Computed values

Ir(Me-amd)(CO)2 adsorbed on Ir(111) precovered with 6.2 CN per nm², 1.61 nm² cell, Me-amd: N,N'-dimethylacetamidinate by optB88-vdW//rev-vdW-DF2 (remark: the same calculation in rev-vdW-DF2 missed its lab check on clean surfaces; the layer rearranges into a higher form than its reference, and a lower one may exist; the search may have missed a lower arrangement of the layer) -> adsorption energy E_ads (negative = bound) -4.20 eV